Calculated properties

Formula & Space group & Theory & Modulus of rigidity (G) [GPa] & Elastic modulus (E) [GPa] & Poisson's ratio & ρ_calc [g/cm^3] & Bulk modulus of elasticity [GPa] & Elastic anisotropy index Aᵁ \\
\hline
hexagonal CaAl3 & No. 194 & r²SCAN & 37.1 & 93.2 & 0.26 & 2.47 & 63.4 & 0.03 \\